Simulation summary

compound, case, functional, remark, log10 of the uptake rate ratio of Cu(111) to SiOCH at 150 °C, log10 of the uptake rate ratio of Cu(111) to SiOCH at 250 °C, log10 of the uptake rate ratio of Cu(111) to SiOCH at 350 °C
"bare Cu(111) versus methylated amorphous SiO2 (a model of SiOCH), with 2.8 Si-CH3 and 1.4 OH per nm²", "initial uptake of bis(cyclopentadienyl)cobalt after the inhibitor bis(dimethylamino)dimethylsilane (100 Pa; a layer with a one-molecule gap in each cell wherever it stays, which leaves SiOCH with none), precursor at 10 Pa", transition-state theory on optB88-vdW//r2SCAN+rVV10 (no better than guessing on published processes), "r2SCAN+rVV10 missed its lab check on sticking probabilities; first steps on ideal surfaces, not a film's selectivity; one patch of a glass that a learned potential made; the slab may have a lower form; this approach missed its lab check on selectivity; uptake on Cu(111) may be too high", 6.9, 4.5, 3.0